Simulation summary

crystal	space group	system	functional	average nearest-neighbor distance [Å]	distance from carbon to the closest atom in its first coordination shell [Å]	longest center-to-vertex distance in the C coordination polyhedron [Å]
CHfO₆Si	P1, No. 1	+3% biaxial strain in the (100) plane, other dimensions held	DFT (PBEsol)	1.530	1.337	1.534